Crystal; Symmetry; Case; Theory; Remark; Result
Ti5Sb3; No. 140; -; GGA-PBEsol; -; lowest optical phonon at the zone centre (negative if imaginary) -34.71 cm⁻¹
Rb2VSe5(001) slab; No. 5; film 4.9 angstroms in thickness; MACE-MPA-0 (machine-learned potential); not the ground state; surface energy 0.23 J/m2
TaIrRh(10-10) slab; No. 194; film 3.8 angstroms in thickness; r²SCAN; -; work function 4.20 eV
Pd5Al2; No. 15; -; DFT-LDA; -; density of states within about 0.4 eV of the Fermi level 0.366 states/eV per atom
TiSnS2Se2; No. 8; As_S (site 3 of 3), sublattice concentration 1/12; HISS; -; density of states within about 0.4 eV of the Fermi level 0.196 states/eV per atom
VGe2; I4/mmm; neutral V vacancy, 27-atom cell; HSE; -; density of states within about 0.4 eV of the Fermi level 0.449 states/eV per atom
Sc3CoAl3Sn2; No. 157; V_Al^{0}, 27-atom supercell, referenced to the pure elements; BEEF-vdW; doubtful: it includes the strain energy of another functional's geometry; formation energy 1.75 eV
BaAg2SiSe2Te2; No. 5; Si_Te^{0}, 32-atom supercell, referenced to the pure elements; BEEF-vdW; doubtful: it includes the strain energy of another functional's geometry; formation energy 2.04 eV
ordered GeS0.25Se0.75; No. 6; Ga_Ge (site 3 of 4), 6.25% Ga substitution; r2SCAN+rVV10; -; "lattice constant a 4.575 Å; lattice constant b 3.734 Å; lattice constant c 10.71 Å; mean distance from the doped site to its 3 nearest neighbours 2.468 Å; change in volume per atom -0.854 %"
MoI3; Pmmn; neutral I vacancy (site 3 of 4), 32-atom cell, Mo-rich; r²SCAN; doubtful: it includes the strain energy of another functional's geometry; formation energy 1.79 eV
ordered In0.2Ga0.8P; No. 160; -; HSE; -; formation energy -0.46 eV/atom
GeAs2Te4; R-3m; V substituting for Ge, 1 in 4; MGGAC; -; "calculated widest gap near the Fermi level 0.325 eV; calculated gap between filled and empty levels 0.325 eV"
Zr4NbZn3; No. 123; Cr_Nb, sublattice concentration 1/4; r²SCAN; -; "lattice constant a 3.370 Å; lattice constant c 13.20 Å; mean distance from the doped site to its 14 nearest neighbours 3.068 Å; change in volume per atom -1.111 %"
TaMoS2Se2; No. 26; atomically thin sheet, N = 2 layers; r2SCAN+D3(BJ); doubtful; work function 5.88 eV
BeSnSb2(110) slab; No. 122; film 6.4 angstroms in thickness; GGA-PBEsol; -; work function 4.73 eV
Ag6Sn5; No. 15; V_Sn^{0} (site 3 of 3), 44-site supercell, μ_Sn at the Sn-rich limit; vdW-DF-cx; doubtful: it includes the strain energy of another functional's geometry; formation energy 1.51 eV